DFT results

With HSE, we obtain for a Zr substitutional on Si (Zr(Si)) in alpha-quartz SiO₂ (P3₂21) (charge -1, spin 1/2, about C2 symmetry, nucleus: O with 2 Si at 1.61 to 1.63 Å, 3.42 Å from the atom with the most spin, mean of 2 alike) (remark: a lower, rearranged state exists) a ¹⁷O A-tensor eigenvalue of smallest magnitude of -5.09 MHz, a ¹⁷O principal hyperfine coupling constant (middle by magnitude) of -5.11 MHz, a principal component of A(¹⁷O) with the largest absolute value of -6.49 MHz and a core correction A1c to the ¹⁷O Fermi-contact hyperfine coupling of 0.11 MHz. Calculations on the H–Ti complex (Hᵢ–Ti(Hf)) in monoclinic HfO₂ (charge 0, spin 1/2, about C1 symmetry, nucleus: O with 1 H at 1.80 Å, 2 Hf at 2.05 to 2.11 Å and 1 Ti at 2.09 Å, 2.09 Å from the atom with the most spin) with HSE yield a ¹⁷O A-tensor eigenvalue of smallest magnitude of -0.34 MHz, a ¹⁷O principal hyperfine coupling constant (middle by magnitude) of 4.67 MHz, a principal component of A(¹⁷O) with the largest absolute value of 5.66 MHz and a core correction A1c to the ¹⁷O Fermi-contact hyperfine coupling of 0.05 MHz. With HSE, we obtain for N on O's site next to interstitial H in rutile GeO2 (P42/mnm) (charge +1, spin 1/2, about Cs symmetry, nucleus: O with 3 Ge at 1.89 to 1.91 Å, 2.66 Å from the atom with the most spin, mean of 2 alike) a ¹⁷O A-tensor eigenvalue of smallest magnitude of -2.71 MHz, a ¹⁷O principal hyperfine coupling constant (middle by magnitude) of -3.03 MHz, a principal component of A(¹⁷O) with the largest absolute value of -14.2 MHz and a core correction A1c to the ¹⁷O Fermi-contact hyperfine coupling of 2.63 MHz. Calculations on Fe on Al's site in alpha-Al2O3 (R-3c) (charge -2, spin 3/2, about C3 symmetry, nucleus: O with 3 Al at 1.77 to 1.87 Å and 1 Fe at 2.02 Å, 2.02 Å from the atom with the most spin, mean of 3 alike) with HSE yield a ¹⁷O A-tensor eigenvalue of smallest magnitude of -5.01 MHz, a ¹⁷O principal hyperfine coupling constant (middle by magnitude) of -5.63 MHz, a principal component of A(¹⁷O) with the largest absolute value of -9.73 MHz and a core correction A1c to the ¹⁷O Fermi-contact hyperfine coupling of 0.54 MHz. With HSE, we obtain for Ti on Hf's site in HfZrO4 (Pc) (polar orthorhombic phase, Hf and Zr in alternate (001) planes, charge +2, spin 1, about C1 symmetry, nucleus: O with 1 Ti at 1.94 Å, 2 Zr at 2.16 to 2.36 Å and 1 Hf at 2.31 Å, 2.66 Å from the atom with the most spin) (remark: a lower, rearranged state exists) a ¹⁷O A-tensor eigenvalue of smallest magnitude of 0.39 MHz, a ¹⁷O principal hyperfine coupling constant (middle by magnitude) of -0.45 MHz, a principal component of A(¹⁷O) with the largest absolute value of -8.16 MHz and a core correction A1c to the ¹⁷O Fermi-contact hyperfine coupling of 2.22 MHz. Calculations on interstitial N in wurtzite ZnO (P63mc) (charge +2, spin 1/2, about Cs symmetry, nucleus: O with 1 N at 1.33 Å and 3 Zn at 2.15 to 2.20 Å, 1.33 Å from the atom with the most spin) with HSE (remark: this charge is never the stable one) yield a ¹⁷O A-tensor eigenvalue of smallest magnitude of 9.60 MHz, a ¹⁷O principal hyperfine coupling constant (middle by magnitude) of 12.4 MHz, a principal component of A(¹⁷O) with the largest absolute value of -81.2 MHz and a core correction A1c to the ¹⁷O Fermi-contact hyperfine coupling of 23.3 MHz. Calculations on an As substitutional on Zr (As(Zr)) in monoclinic ZrO₂ (charge 0, spin 1/2, about C1 symmetry, nucleus: O with 1 As at 2.15 Å and 3 Zr at 2.18 to 2.33 Å, 2.15 Å from the atom with the most spin) with HSE (remark: this charge is never the stable one) yield a ¹⁷O A-tensor eigenvalue of smallest magnitude of -31.2 MHz, a ¹⁷O principal hyperfine coupling constant (middle by magnitude) of -31.3 MHz, a principal component of A(¹⁷O) with the largest absolute value of -116 MHz and a core correction A1c to the ¹⁷O Fermi-contact hyperfine coupling of 23.7 MHz. With HSE, we obtain for Zn on Ga's site next to Zn on Ga's site in InGaZnO4 (P2/m) (Ga and Zn ordered in rows, charge -1, spin 1/2, about Cs symmetry, nucleus: O with 3 Zn at 2.00 to 2.04 Å, with the most spin) a ¹⁷O A-tensor eigenvalue of smallest magnitude of 68.9 MHz, a ¹⁷O principal hyperfine coupling constant (middle by magnitude) of 69.1 MHz, a principal component of A(¹⁷O) with the largest absolute value of -298 MHz and a core correction A1c to the ¹⁷O Fermi-contact hyperfine coupling of 106 MHz.